Computed values

Crystal  Symmetry  System  Method  Remark  Surface energy [J/m2]
Sr₂PdAg(110) surface  No. 123  7.9 Å thick film  HSE06  doubtful: it includes the strain energy of another functional's geometry  0.52
W₂Mo(001) surface  No. 63  6.7 Å thick film  LDA  doubtful: it includes the strain energy of another functional's geometry  3.78